DFT results

RhWO5 (space group Pmma) was studied in DFT (LDA), where its net magnetization equals 0.00 μ_B/atom.

Within DFT (PBEsol), a film with its surfaces parallel to the (110) planes of BaCaZn (thickness ≈ 11 Å, Eu substituted for the outermost Ba) is found to have a net magnetization of 1.21 μ_B/atom.

A film with its surfaces parallel to the (100) planes of CaScTaIr2 (thickness ≈ 9 Å, Rh substituted for the outermost Ir) was studied in DFT (PBEsol), where its net magnetization equals 0.06 μ_B/atom.

Ti2NbVO8(0 1 0) surface (space group Imm2) (9.8 Å thick film) was studied in MS-B86bl, where its net magnetization equals 0.17 μ_B/atom.

A (1 1 0)-oriented surface of Li-aegirine (LiFeSi2O6) (space group C2/c) (12.6 Å thick film) was studied in hybrid DFT (HSE06) (remark: not the ground state), where its net magnetization equals 0.50 μ_B/atom.

Within hybrid DFT (HSE06), FeCoPd4Ni10 (space group C2/m) is found to have a net magnetization of 0.94 μ_B/atom.

Within hybrid DFT (HSE06), a film with its surfaces parallel to the (110) planes of NaBa2RuO6 (thickness ≈ 12 Å, N substituted for the outermost O) is found to have a net magnetization of 0.00 μ_B/atom.

A film with its surfaces parallel to the (100) planes of WRh2Co (~8 Å slab cut parallel to {0001} of the hexagonal parent structure, with Ir occupying the outermost Co sites) was studied in HISS, where its net magnetization equals 0.31 μ_B/atom.